DFT results

## MgCrF₅ [C2/c]
PBEsol results
formation enthalpy: -2.98 eV/atom

## In7P5As2 [I-4m2]
PBEsol results
formation enthalpy: -0.20 eV/atom

## Ni₅AgSe [P4/mmm]
r2SCAN+rVV10 results
formation enthalpy: 0.14 eV/atom

## Ti₃NbCo₄ [R3̄m]
r2SCAN results
remark: doubtful
formation enthalpy: -0.35 eV/atom